Simulation summary

Calculations on Mg diffusion via vacancies in tantalum hemicarbide (P3̄m1) (on Ta's site, paired with a vacancy of Ta) with r²SCAN yield a local magnetic moment on Mg in the transition state of 0 Bohr magnetons, a saddle-point relaxation volume of -2.6 Å3, a minimum Mg-C distance at the transition state of 2.20 Å and a minimum Mg-Ta distance at the transition state of 2.82 Å.
Calculations on Nb on Rh's site in RhSi (Pnma) (rich limits set by the pure elements or spontaneous vacancies, ignoring other compounds) with r²SCAN (remark: not checked against measurements; may not be converged with the cell's size) yield a heat of solution of bulk niobium at the Rh-rich limit of 1.95 eV and a heat of solution of bulk niobium at the Si-rich limit of 0.26 eV.
Calculations on a ferroelectric Pca2_1 Hf₀.₅Zr₀.₅O₂(001) film sandwiched between Mo(110) electrodes under short-circuit conditions (8 cation planes thick, ordered alloy, bcc Mo strained to fit the film, abrupt single-domain model, polarization counted from cubic fluorite, with Zn in place of all the outermost cations and 1 O removed for each outermost cation at its top interface, polarized away from the top interface) with PBEsol on r2SCAN+rVV10 geometries (remark: not checked against measurements) yield an internal electric field along the film normal (positive along the polarization) of -5.6 MV/cm.
With r²SCAN, we obtain for a Zn atom (bonded to 5 O at 1.90 to 2.33 Å) in a-InGaZnO (In:Ga:Zn = 1:4:1) (defect-free, quenched sample 8) (remark: such values missed their lab check; a learned potential made the glass) a ⁶⁷Zn NQCC (C_Q) of 39.9 MHz and a quadrupolar asymmetry of 0.65.